DFT results

CoMoAs2 (space group P63/mmc), (10-10) surface, 5.9 Å film by PBEsol+DMFT → max. long-lived d moment (PM state) 0.781 Bohr magnetons, maximum equal-time d-shell moment 1.943 Bohr magnetons, quasiparticle mass enhancement 1.631
rhombohedral Fe₃AlGe (10-11) surface (space group No. 166), 8.4 Å thick by PBEsol+DMFT → max. long-lived d moment (PM state) 1.924 Bohr magnetons, maximum equal-time d-shell moment 2.369 Bohr magnetons